Calculated properties

CHCOH adsorbed on the Rh(100) surface / RPBE//rev-vdW-DF2 (remark: the same calculation in rev-vdW-DF2 missed its lab check on binding energies) / harmonic free energy of adsorption at 10 Pa (200 °C) -1.71 eV / harmonic free energy of adsorption at 10 Pa (300 °C) -1.43 eV / harmonic free energy of adsorption at 10 Pa (400 °C) -1.15 eV
Al(N(CH3)2)2(EtCp) adsorbed on Al/Ru-terminated RuAl(110) / optB88-vdW//rev-vdW-DF2 (remark: the same calculation in rev-vdW-DF2 missed its lab check on binding energies; an adsorbate's ring lies on the surface, and has nearly left its metal) / harmonic free energy of adsorption at 10 Pa (200 °C) -2.22 eV / harmonic free energy of adsorption at 10 Pa (300 °C) -1.83 eV / harmonic free energy of adsorption at 10 Pa (400 °C) -1.45 eV
Al(iPr-amd)Cl2 adsorbed on Al/Cu-terminated θ-CuAl2(101), iPr-amd: N,N'-diisopropylacetamidinate / optB88-vdW//rev-vdW-DF2 (remark: the same calculation in rev-vdW-DF2 missed its lab check on binding energies) / harmonic free energy of adsorption at 10 Pa (200 °C) 0.32 eV / harmonic free energy of adsorption at 10 Pa (300 °C) 0.63 eV / harmonic free energy of adsorption at 10 Pa (400 °C) 0.95 eV
Al(CH3)F2 adsorbed on Pt(111) / r2SCAN+rVV10//rev-vdW-DF2 (remark: the same calculation in rev-vdW-DF2 missed its lab check on binding energies; a bond is so stretched that an adsorbate may be little more than its pieces) / harmonic free energy of adsorption at 10 Pa (200 °C) -0.89 eV / harmonic free energy of adsorption at 10 Pa (300 °C) -0.63 eV / harmonic free energy of adsorption at 10 Pa (400 °C) -0.38 eV
adsorbed CO on the Al-terminated ZrAl₃(110) slab in the D0₂₃ structure / rev-vdW-DF2 (remark: this method missed its lab check on binding energies) / harmonic free energy of adsorption at 10 Pa (200 °C) 0.05 eV / harmonic free energy of adsorption at 10 Pa (300 °C) 0.28 eV / harmonic free energy of adsorption at 10 Pa (400 °C) 0.51 eV
NHNH adsorbed on Ir(100) / rev-vdW-DF2 (remark: this method missed its lab check on binding energies) / harmonic free energy of adsorption at 10 Pa (200 °C) -1.87 eV / harmonic free energy of adsorption at 10 Pa (300 °C) -1.60 eV / harmonic free energy of adsorption at 10 Pa (400 °C) -1.32 eV
Al(hfac)I2 adsorbed on Al/Cu-terminated η2-CuAl(001) (axes b < c < a), hfac: hexafluoroacetylacetonate / rev-vdW-DF2 (remark: this method missed its lab check on binding energies) / harmonic free energy of adsorption at 10 Pa (200 °C) -1.44 eV / harmonic free energy of adsorption at 10 Pa (300 °C) -1.13 eV / harmonic free energy of adsorption at 10 Pa (400 °C) -0.81 eV
AlCp adsorbed on Al-terminated NiAl(100) / RPBE//rev-vdW-DF2 (remark: the same calculation in rev-vdW-DF2 missed its lab check on binding energies; an adsorbate's ring lies on the surface, and has nearly left its metal) / harmonic free energy of adsorption at 10 Pa (200 °C) -0.04 eV / harmonic free energy of adsorption at 10 Pa (300 °C) 0.24 eV / harmonic free energy of adsorption at 10 Pa (400 °C) 0.53 eV
HCN(ads) on Ni₂Al₃(10-11) with Al termination / optB88-vdW//rev-vdW-DF2 (remark: the same calculation in rev-vdW-DF2 missed its lab check on binding energies) / harmonic free energy of adsorption at 10 Pa (200 °C) -1.27 eV / harmonic free energy of adsorption at 10 Pa (300 °C) -1.01 eV / harmonic free energy of adsorption at 10 Pa (400 °C) -0.75 eV
SiBr₃CH₃ bound to the Si-terminated (210) face of HfSi (unit cell with b < c < a) / optB88-vdW//rev-vdW-DF2 (remark: the same calculation in rev-vdW-DF2 missed its lab check on binding energies) / harmonic free energy of adsorption at 10 Pa (200 °C) 0.32 eV / harmonic free energy of adsorption at 10 Pa (300 °C) 0.57 eV / harmonic free energy of adsorption at 10 Pa (400 °C) 0.83 eV